{"compound": "Fe₂Ti", "space_group": "I4/mmm", "method": "PBEsol+DMFT at 600 K with a fixed double counting, paramagnetic", "PM-state E_gap (DMFT) [eV]": 0.0, "DMFT mass enhancement": 3.05, "DMFT Sommerfeld coefficient Cel/T per formula unit [mJ/(mol K²)]": 80.1, "maximum root-mean-square z component of the instantaneous local moment in DMFT [μB]": 2.12, "maximum single-axis long-lived local moment of the paramagnetic phase from DMFT [μB]": 1.31}